{"formula": "Al2In4AsSb5", "sg": "P3m1", "case": "+2% biaxial strain in the (0001) plane", "xc": "PBEsol", "energy relative to the unstrained cell [meV/atom]": 7.549, "mean in-plane stress, positive in tension [GPa]": 1.842}
{"formula": "calcium dioxide", "sg": "Cmcm", "case": "+3% biaxial strain in the (001) plane", "xc": "PET-OMat-S (machine-learned potential)", "energy relative to the unstrained cell [meV/atom]": 9.649, "mean in-plane stress, positive in tension [GPa]": 3.241}
{"formula": "rhombohedral perovskite potassium metaniobate", "case": "+2% biaxial strain in the (0001) plane", "xc": "SevenNet-0+D3(BJ) (machine-learned potential)", "energy relative to the unstrained cell [meV/atom]": 8.275, "mean in-plane stress, positive in tension [GPa]": 4.825}
{"formula": "Al3BP3As", "sg": "Pmm2", "case": "+1.5% biaxial strain in the (001) plane, other dimensions held", "xc": "mBEEF", "energy relative to the unstrained cell [meV/atom]": 5.342, "mean in-plane stress, positive in tension [GPa]": 3.078}
{"formula": "SrMg2Sn2", "sg": "I4/mmm", "case": "+1.2% uniaxial strain along [110]", "xc": "MACE-MPA-0 (machine-learned potential)", "energy relative to the unstrained cell [meV/atom]": 0.598, "uniaxial stress, positive in tension [GPa]": 0.553}
{"formula": "BiMgSbF12", "sg": "P1", "case": "+3% biaxial strain in the (001) plane, other dimensions held", "xc": "rVV10", "energy relative to the unstrained cell [meV/atom]": 4.589, "mean in-plane stress, positive in tension [GPa]": 1.638}
{"formula": "RbBrF2", "sg": "R-3m", "case": "-0.75% biaxial strain in the (0001) plane", "xc": "SevenNet-l3i5 (machine-learned potential)", "remark": "doubtful: it relaxed to a cell whose proportions differ from the given one's by over 8%", "energy relative to the unstrained cell [meV/atom]": 0.159, "mean in-plane stress, positive in tension [GPa]": -0.123}
{"formula": "Ca3As2P", "sg": "P-62m", "case": "+0.75% uniaxial strain along [0001]", "xc": "r2SCAN", "energy relative to the unstrained cell [meV/atom]": 0.436, "uniaxial stress, positive in tension [GPa]": 0.729}
{"formula": "calcite calcium carbonate", "sg": "R-3c", "case": "+0.75% biaxial strain in the (10-10) plane", "xc": "PET-MAD-S 1.6 (machine-learned potential)", "energy relative to the unstrained cell [meV/atom]": 0.568, "mean in-plane stress, positive in tension [GPa]": 0.955}
{"formula": "Cd2SSe", "sg": "P-4m2", "case": "+4.5% biaxial strain in the (110) plane", "xc": "r2SCAN", "energy relative to the unstrained cell [meV/atom]": 13.07, "mean in-plane stress, positive in tension [GPa]": 1.699}
{"formula": "Ge6SSeTe4", "sg": "P3m1", "case": "-3% biaxial strain in the (0001) plane, other dimensions held", "xc": "r2SCAN+rVV10", "energy relative to the unstrained cell [meV/atom]": 19.54, "mean in-plane stress, positive in tension [GPa]": -4.178}
{"formula": "Mg2ZnCdSe4", "sg": "Cm", "case": "+3% biaxial strain in the (010) plane, other dimensions held", "xc": "PBEsol", "energy relative to the unstrained cell [meV/atom]": 16.20, "mean in-plane stress, positive in tension [GPa]": 3.177}
{"formula": "Al3InSb2As2", "sg": "Cm", "case": "-1.6% biaxial strain in the (010) plane", "xc": "PBEsol", "energy relative to the unstrained cell [meV/atom]": 4.767, "mean in-plane stress, positive in tension [GPa]": -1.804}
{"formula": "wurtzite BP", "sg": "P63mc", "case": "+1.5% biaxial strain in the (10-10) plane, other dimensions held", "xc": "r2SCAN", "energy relative to the unstrained cell [meV/atom]": 7.271, "mean in-plane stress, positive in tension [GPa]": 6.667}
{"formula": "AuBa2P", "sg": "Fm-3m", "case": "-0.75% biaxial strain in the (111) plane", "xc": "MACE-MPA-0 (machine-learned potential)", "energy relative to the unstrained cell [meV/atom]": 0.565, "mean in-plane stress, positive in tension [GPa]": -0.389}
{"formula": "RhAgCaH6", "sg": "F-43m", "case": "-1.5% uniaxial strain along [001]", "xc": "PBEsol", "energy relative to the unstrained cell [meV/atom]": 0.480, "uniaxial stress, positive in tension [GPa]": -1.109}
{"formula": "Ca3CdO4", "sg": "Pmmm", "case": "-1.5% biaxial strain in the (001) plane, other dimensions held", "xc": "r2SCAN", "energy relative to the unstrained cell [meV/atom]": 5.872, "mean in-plane stress, positive in tension [GPa]": -4.795}
{"formula": "ZnW2O4", "sg": "Fd-3m", "case": "-2.25% biaxial strain in the (111) plane, other dimensions held", "xc": "PET-MAD-S 1.6 (machine-learned potential)", "energy relative to the unstrained cell [meV/atom]": 16.48, "mean in-plane stress, positive in tension [GPa]": -11.06}
{"formula": "Al2Tl2SSe3", "sg": "P3m1", "case": "-2% biaxial strain in the (0001) plane", "xc": "PBEsol", "energy relative to the unstrained cell [meV/atom]": 6.686, "mean in-plane stress, positive in tension [GPa]": -2.499}
{"formula": "Si3GeSn2", "sg": "I-4m2", "case": "+3% biaxial strain in the (001) plane", "xc": "PBEsol+SOC", "energy relative to the unstrained cell [meV/atom]": 14.40, "mean in-plane stress, positive in tension [GPa]": 2.948}
{"formula": "Zn5Se4Te", "sg": "I-4m2", "case": "+1% biaxial strain in the (100) plane", "xc": "Stillinger-Weber (force field)", "energy relative to the unstrained cell [meV/atom]": 1.894, "mean in-plane stress, positive in tension [GPa]": 1.252}
{"formula": "AlGaScN3", "sg": "P3m1", "case": "+0.75% biaxial strain in the (0001) plane", "xc": "TM", "energy relative to the unstrained cell [meV/atom]": 1.613, "mean in-plane stress, positive in tension [GPa]": 3.975}
{"formula": "BaHfV2O8", "sg": "P-3m1", "case": "+2% biaxial strain in the (10-10) plane, other dimensions held", "xc": "LDA", "energy relative to the unstrained cell [meV/atom]": 6.485, "mean in-plane stress, positive in tension [GPa]": 3.089}
{"formula": "CsBrF6", "sg": "R-3m", "case": "+1.5% biaxial strain in the (11-20) plane", "xc": "r2SCAN", "energy relative to the unstrained cell [meV/atom]": 0.570, "mean in-plane stress, positive in tension [GPa]": 0.313}
{"formula": "In3Al2As5", "sg": "R3m", "case": "+4.5% uniaxial strain along [0001]", "xc": "GFN1-xTB (tight binding)", "energy relative to the unstrained cell [meV/atom]": 8.830, "uniaxial stress, positive in tension [GPa]": 2.770}
{"formula": "BSi2As", "sg": "I-42d", "case": "-0.5% biaxial strain in the (100) plane", "xc": "PBEsol", "energy relative to the unstrained cell [meV/atom]": 0.558, "mean in-plane stress, positive in tension [GPa]": -1.119}
{"formula": "AgCaSeCl", "sg": "R-3m", "case": "+3% biaxial strain in the (0001) plane, other dimensions held", "xc": "MACE-MPA-0+D3(BJ) (machine-learned potential)", "energy relative to the unstrained cell [meV/atom]": 12.74, "mean in-plane stress, positive in tension [GPa]": 2.619}
{"formula": "ZnBeSeTe", "sg": "Pmm2", "case": "+1.5% uniaxial strain along [001], other dimensions held", "xc": "PET-OMat-S+D3(BJ) (machine-learned potential)", "energy relative to the unstrained cell [meV/atom]": 1.429, "uniaxial stress, positive in tension [GPa]": 1.365}
{"formula": "InHg2AgSe4", "sg": "I-42m", "case": "-1% biaxial strain in the (001) plane", "xc": "SCAN+rVV10", "energy relative to the unstrained cell [meV/atom]": 0.731, "mean in-plane stress, positive in tension [GPa]": -0.385}
{"formula": "copper aluminium ditelluride", "sg": "R3m", "case": "+4.5% uniaxial strain along [1-100]", "xc": "HSE06", "energy relative to the unstrained cell [meV/atom]": 11.42, "uniaxial stress, positive in tension [GPa]": 2.932}
{"formula": "rutile tin(IV) oxide", "case": "+2% biaxial strain in the (100) plane", "xc": "r2SCAN", "energy relative to the unstrained cell [meV/atom]": 8.526, "mean in-plane stress, positive in tension [GPa]": 5.609}
{"formula": "B20 cobalt monosilicide", "case": "+3% uniaxial strain along [111], other dimensions held", "xc": "WC", "energy relative to the unstrained cell [meV/atom]": 10.94, "uniaxial stress, positive in tension [GPa]": 10.86}